## AuPt7Cu6Ca2O24 (space group P-1, triclinic)
r²SCAN results
remark: the magnetic order is undecided
largest site-resolved magnetic moment: 0.62 μB
magnetization: 0.14 T
magnitude of the spin polarization at the Fermi level: 30 %
ferromagnetic stabilization energy relative to the lowest competing magnetic order: 0.0 meV per magnetic atom

## chromium cobalt boride (Cr2CoB2) (space group Cmmm, orthorhombic)
r²SCAN results
largest site-resolved magnetic moment: 1.80 μB
magnetization: 1.15 T
magnitude of the spin polarization at the Fermi level: 16 %
ferromagnetic stabilization energy relative to the lowest competing magnetic order: 5 meV per magnetic atom

## strontium vanadium oxide (Sr5V3O13) (space group P6_3/m, hexagonal)
r²SCAN results
largest site-resolved magnetic moment: 0.89 μB
magnetization: 0.00 T
ferromagnetic stabilization energy relative to the lowest competing magnetic order: -5 meV per magnetic atom

## TiBO3 (space group C2/c, monoclinic)
r²SCAN+U results
remark: the magnetic order is undecided
largest site-resolved magnetic moment: 0.75 μB
magnetization: 0.25 T
ferromagnetic stabilization energy relative to the lowest competing magnetic order: 0.0 meV per magnetic atom